## tetragonal Ag$_3$PSe$_4$ (I$\bar{4}$2m)
r2SCAN+rVV10 shifted to the HSE06 gap results
calculated absorption onset relative to the band gap: 0.14 eV
energy at which direct absorption first reaches 10 per micrometre: 2.20 eV
direct absorption coefficient at 589 nm: 7.9 per μm
maximum theoretical PV efficiency for a 0.5-micrometer-thick absorber (direct absorption only): 28.5 %

## orthorhombic S$_2$Te (Pbcn)
r2SCAN+rVV10 shifted to the HSE06 gap results
calculated absorption onset relative to the band gap: 0.22 eV
energy at which direct absorption first reaches 10 per micrometre: 2.59 eV
direct absorption coefficient at 589 nm: 0.76 per μm
maximum theoretical PV efficiency for a 0.5-micrometer-thick absorber (direct absorption only): 18.3 %

## monoclinic Cl$_6$KMgMn (C2/c)
r2SCAN+U+rVV10 shifted to the HSE06 gap results
calculated absorption onset relative to the band gap: 0.08 eV
energy at which direct absorption first reaches 10 per micrometre: 2.69 eV
direct absorption coefficient at 589 nm: 0.027 per μm
maximum theoretical PV efficiency for a 0.5-micrometer-thick absorber (direct absorption only): 15.2 %

## monoclinic CuLi$_8$N$_3$ (C2/m)
r2SCAN shifted to the HSE06 gap results
calculated absorption onset relative to the band gap: 0.70 eV
energy at which direct absorption first reaches 10 per micrometre: 2.77 eV
direct absorption coefficient at 589 nm: 1.0 per μm
maximum theoretical PV efficiency for a 0.5-micrometer-thick absorber (direct absorption only): 12.4 %

## monoclinic CKN$_5$O (P2$_1$/c)
r2SCAN shifted to the HSE06 gap results
calculated absorption onset relative to the band gap: 0.00 eV
energy at which direct absorption first reaches 10 per micrometre: 2.42 eV
direct absorption coefficient at 589 nm: 0.00 per μm
maximum theoretical PV efficiency for a 0.5-micrometer-thick absorber (direct absorption only): 13.4 %

## hexagonal MnRaS$_3$ (P6$_3$/mmc)
r2SCAN shifted to the HSE06 gap results
calculated absorption onset relative to the band gap: 0.51 eV
energy at which direct absorption first reaches 10 per micrometre: 1.89 eV
direct absorption coefficient at 589 nm: 16 per μm
maximum theoretical PV efficiency for a 0.5-micrometer-thick absorber (direct absorption only): 17.7 %

## tetragonal H$_4$K$_2$O$_6$Os (I4/mmm)
r2SCAN shifted to the HSE06 gap results
calculated absorption onset relative to the band gap: 0.03 eV
energy at which direct absorption first reaches 10 per micrometre: 2.13 eV
direct absorption coefficient at 589 nm: 8.1 per μm
maximum theoretical PV efficiency for a 0.5-micrometer-thick absorber (direct absorption only): 20.6 %

## orthorhombic AlFr$_2$LiP$_2$ (Ibam)
r2SCAN+rVV10 shifted to the HSE06 gap results
calculated absorption onset relative to the band gap: 0.21 eV
energy at which direct absorption first reaches 10 per micrometre: 2.66 eV
direct absorption coefficient at 589 nm: 0.00 per μm
maximum theoretical PV efficiency for a 0.5-micrometer-thick absorber (direct absorption only): 15.7 %

## Na2LiAlP2 (Cmce)
r2SCAN shifted to the HSE06 gap results
calculated absorption onset relative to the band gap: 0.25 eV
energy at which direct absorption first reaches 10 per micrometre: 3.53 eV
direct absorption coefficient at 589 nm: 0.00 per μm
maximum theoretical PV efficiency for a 0.5-micrometer-thick absorber (direct absorption only): 6.7 %

## triclinic C$_{16}$H$_{15}$ClN$_4$O$_2$ (P$\bar{1}$)
r2SCAN+rVV10 shifted to the HSE06 gap results
calculated absorption onset relative to the band gap: 0.00 eV
energy at which direct absorption first reaches 10 per micrometre: 2.75 eV
direct absorption coefficient at 589 nm: 0.00 per μm
maximum theoretical PV efficiency for a 0.5-micrometer-thick absorber (direct absorption only): 6.8 %

## monoclinic Br$_6$LiNaV (C2)
r2SCAN+U+rVV10 shifted to the HSE06 gap results
calculated absorption onset relative to the band gap: 0.16 eV
energy at which direct absorption first reaches 10 per micrometre: 1.84 eV
direct absorption coefficient at 589 nm: 18 per μm
maximum theoretical PV efficiency for a 0.5-micrometer-thick absorber (direct absorption only): 27.5 %

## rhombohedral CaEu$_2$O$_6$Te (R$\bar{3}$)
r2SCAN shifted to the HSE06 gap results
calculated absorption onset relative to the band gap: 0.14 eV
energy at which direct absorption first reaches 10 per micrometre: 2.25 eV
direct absorption coefficient at 589 nm: 1.8 per μm
maximum theoretical PV efficiency for a 0.5-micrometer-thick absorber (direct absorption only): 18.7 %

## Li4Ni5O10 (P-1)
r2SCAN+U shifted to the HSE06 gap results
calculated absorption onset relative to the band gap: 0.17 eV
energy at which direct absorption first reaches 10 per micrometre: 2.80 eV
direct absorption coefficient at 589 nm: 0.00 per μm
maximum theoretical PV efficiency for a 0.5-micrometer-thick absorber (direct absorption only): 16.0 %

## orthorhombic B$_{12}$MgSi$_2$ (Pnma)
r2SCAN shifted to the HSE06 gap results
calculated absorption onset relative to the band gap: 0.47 eV
energy at which direct absorption first reaches 10 per micrometre: 3.63 eV
direct absorption coefficient at 589 nm: 0.00 per μm
maximum theoretical PV efficiency for a 0.5-micrometer-thick absorber (direct absorption only): 3.3 %

## tetragonal Cu$_2$Gd$_2$O$_2$SSe (P4mm)
r2SCAN shifted to the HSE06 gap results
calculated absorption onset relative to the band gap: 0.13 eV
energy at which direct absorption first reaches 10 per micrometre: 3.30 eV
direct absorption coefficient at 589 nm: 0.00 per μm
maximum theoretical PV efficiency for a 0.5-micrometer-thick absorber (direct absorption only): 9.5 %

## monoclinic I$_4$LiSc (C2/m)
r2SCAN shifted to the HSE06 gap + spin-orbit coupling results
calculated absorption onset relative to the band gap: 0.11 eV
energy at which direct absorption first reaches 10 per micrometre: 3.21 eV
direct absorption coefficient at 589 nm: 0.00 per μm
maximum theoretical PV efficiency for a 0.5-micrometer-thick absorber (direct absorption only): 12.3 %

## tetragonal InMoO$_6$Ti (P4$_2$nm)
r2SCAN+U shifted to the HSE06 gap results
calculated absorption onset relative to the band gap: 0.06 eV
energy at which direct absorption first reaches 10 per micrometre: 3.14 eV
direct absorption coefficient at 589 nm: 0.36 per μm
maximum theoretical PV efficiency for a 0.5-micrometer-thick absorber (direct absorption only): 16.6 %

## tetragonal AsBiMg$_2$Na$_2$ (P4mm)
r2SCAN shifted to the HSE06 gap + spin-orbit coupling results
calculated absorption onset relative to the band gap: 0.50 eV
energy at which direct absorption first reaches 10 per micrometre: 2.17 eV
direct absorption coefficient at 589 nm: 8.7 per μm
maximum theoretical PV efficiency for a 0.5-micrometer-thick absorber (direct absorption only): 11.3 %

## SmTbS3 (Pnma)
r2SCAN shifted to the HSE06 gap results
remark: 4f levels left out
calculated absorption onset relative to the band gap: 0.54 eV
energy at which direct absorption first reaches 10 per micrometre: 3.01 eV
direct absorption coefficient at 589 nm: 1.1 per μm
maximum theoretical PV efficiency for a 0.5-micrometer-thick absorber (direct absorption only): 13.1 %

## FeNbTe3 (P21/m)
r2SCAN+rVV10 shifted to the HSE06 gap results
calculated absorption onset relative to the band gap: 0.14 eV
energy at which direct absorption first reaches 10 per micrometre: 0.53 eV
direct absorption coefficient at 589 nm: 38 per μm
maximum theoretical PV efficiency for a 0.5-micrometer-thick absorber (direct absorption only): 6.0 %

## trigonal BrSbTe (P3m1)
r2SCAN+rVV10 shifted to the HSE06 gap results
calculated absorption onset relative to the band gap: 0.31 eV
energy at which direct absorption first reaches 10 per micrometre: 1.99 eV
direct absorption coefficient at 589 nm: 13 per μm
maximum theoretical PV efficiency for a 0.5-micrometer-thick absorber (direct absorption only): 25.8 %

## monoclinic Ba$_2$Cu$_3$S$_6$V (C2/c)
r2SCAN shifted to the HSE06 gap results
calculated absorption onset relative to the band gap: 0.17 eV
energy at which direct absorption first reaches 10 per micrometre: 1.89 eV
direct absorption coefficient at 589 nm: 19 per μm
maximum theoretical PV efficiency for a 0.5-micrometer-thick absorber (direct absorption only): 25.6 %

## orthorhombic As$_2$Rb$_8$Te (Immm)
r2SCAN+rVV10 shifted to the HSE06 gap results
calculated absorption onset relative to the band gap: 0.33 eV
energy at which direct absorption first reaches 10 per micrometre: 2.09 eV
direct absorption coefficient at 589 nm: 11 per μm
maximum theoretical PV efficiency for a 0.5-micrometer-thick absorber (direct absorption only): 21.4 %

## monoclinic MoNaRbS$_4$ (P2$_1$/m)
r2SCAN+rVV10 shifted to the HSE06 gap results
calculated absorption onset relative to the band gap: 0.30 eV
energy at which direct absorption first reaches 10 per micrometre: 2.60 eV
direct absorption coefficient at 589 nm: 0.00 per μm
maximum theoretical PV efficiency for a 0.5-micrometer-thick absorber (direct absorption only): 12.1 %